DFT results

* Rh on Rh(100), at 680 K and 3 ML/s: PBE terrace diffusion barrier 0.912 eV, activation barrier for downward interlayer transport 1.21 eV
* Bi2ScO4Cl (P4/mmm): r2SCAN enthalpy of formation -2.1 eV/atom
* antiperovskite AlLa₃N (Pm3̄m): r²SCAN+rVV10 average volume per atom 26 Å^3/atom
* Ag₃Te₂S (Cmcm): r²SCAN+rVV10 volumetric mass density 6.39 g/cm3, E_compound − E_competing phases 53 meV/atom, cohesive energy Ec 2.96 eV/atom, Fermi-level density of states 0.29 per eV per atom
* CsCl-type MgLi, face: (1 0 0): r2SCAN average surface energy of the equilibrium crystal shape 0.72 J m⁻², percentage of total facet area from the dominant form in the equilibrium morphology 49 %, flatness of the crystal's equilibrium form 1, elongation of the equilibrium morphology 1, Wulff crystal sphericity 0.96, 5 nm particle formation energy 0.060 eV/atom
* bismoclite (BiOCl): r²SCAN+D4 enthalpy of formation -1.5 eV/atom; vs measured: formation enthalpy = -365.3 kJ/mol (E0_1 type, 298 K)
* Pd₂Y₂Sm₃Sb (Pna2₁): r2SCAN (remark: 4f moments left out) magnetic moment 0.0 Bohr magnetons per atom
* V₂CN (R3̄m): r²SCAN+rVV10 average volume per atom 9 Å^3/atom